Pd3TaTi4 in Pmmm, orthorhombic by DFT-r2SCAN -> worst-axis ρ0λ 29.0 ×10⁻¹⁶ Ω m²
Pu3LiK4O8 in C2/m, monoclinic by r2SCAN+U -> calculated band gap including spin-orbit coupling 0.00 eV
Ir4Co3Fe in I4/mmm, tetragonal by DFT-r2SCAN -> lightness (L*) 89, CIELAB a* -1, b* coordinate in CIELAB colour space 1, chroma C* 2
Bi4Ba8O3 in I4/mmm, tetragonal by r2SCAN+rVV10 -> dip position in the reflection spectrum 420 nm, R_min at the reflectivity dip 25 %